## Hf3Ta5C5 [Cm]
r²SCAN results
remark: doubtful: it includes the strain energy of another functional's geometry
enthalpy of mixing ΔH_mix from the R-3m end members Hf8C5 and Ta8C5: -16.08 meV per atom